Calculated properties

[ωB97M-V//ωB97X-D3(BJ)] gaseous Sn(NH2)3, name: triamidotin: N 2p share of the extra electron's orbital in the relaxed anion = 39 %, Sn 5p share of the extra electron's orbital in the relaxed anion = 31 %, Sn 5s share of the extra electron's orbital in the relaxed anion = 23 %, root-mean-square radius of the extra electron's orbital in the relaxed anion = 2.2 Å
[LC-ωPBE-D3(BJ)/SMD//B3LYP-D4] the aqueous cleavage of the Si-N bond of Si(OH)3-NHSiF3 (a cluster model of silicon nitride) by water, 3 further explicit waters, in pure water, associative path (remark: this method missed its lab check): Gibbs energy of the reactant complex relative to the separated reactants (25 °C) = 10.2 kJ/mol, Gibbs energy of the intermediate relative to the separated reactants (adduct, 25 °C) = 80.9 kJ/mol, Gibbs energy of the second transition state relative to the separated reactants (Si-N breaks and H transfer, 25 °C) = 85.3 kJ/mol, Gibbs energy of the product complex relative to the separated reactants (25 °C) = -11.7 kJ/mol
[harmonic transition-state theory on RPBE//rev-vdW-DF2] CH2CHCHCH + O → CHCHCHCH + OH reaction with all species adsorbed on Ru(0001): log10 of the forward rate constant in s⁻¹ (200 °C, per site at unit coverages) = -3.3, log10 of the forward rate constant in s⁻¹ (300 °C, per site at unit coverages) = -0.5, log10 of the forward rate constant in s⁻¹ (400 °C, per site at unit coverages) = 1.5, log10 of the backward rate constant in s⁻¹ (300 °C, per site at unit coverages) = 2.2
[DD-PBE0] Cl_O defect in a-In-Ga-Zn-O with a cation ratio of In:Ga:Zn = 2:1:1 (remark: a learned potential made the glass; not checked against measurements; some of its traps are shallow in r2SCAN, and may ionise in a larger cell): standard deviation over sites of the transition level (+1/-1) = 0.36 eV
[DFT-HSE06] Si (silicon), Cd in an interstitial position, charge +1, spin 1/2, about Td symmetry, nucleus: Si with 4 Si at 2.34 to 2.35 Å, 4.88 Å from the atom with the most spin, mean of 4 alike (remark: this charge is never the stable one; probably depends on the cell's size): net spin on the atom (in its Voronoi cell) = 0.042 electrons, net s spin on the atom (in its PAW sphere) = 0.008 electrons, net p spin on the atom (in its PAW sphere) = 0.014 electrons
[DFT-PBEsol] wurtzite-type Ga0.75Sc0.25N with indium substituted on 4.17% of the cation sites, stress-free, one quasi-random Ga34Sc12In2N48 cell (remark: not checked against measurements): static permittivity perpendicular to c (at fixed strain) = 11.10, static permittivity along c (at fixed strain) = 13.31
[PBE0-D3(BJ)] gaseous Li(iPrCp): dipole moment = 3.64 D, HOMO energy = -5.78 eV, calculated HOMO-LUMO gap = 5.01 eV, zero-point energy = 443.9 kJ/mol, standard entropy at 298 K = 379 J/(mol K), harmonic wavenumber of the strongest infrared band = 779 cm-1
[DFT-HSE06] an In dangling bond (backed by two As and one O) near the interface of HfO2 on In-terminated InAs(001), 0.3 Å into the InAs from interface 1, the upper cation-terminated (001) face of InAs against HfO2, total charge +1, reaction: In-H + H on an anion → bare In + H2 (remark: one path at one site in one model; an end point may not be fully relaxed; not checked against measurements): forward barrier = 0.83 eV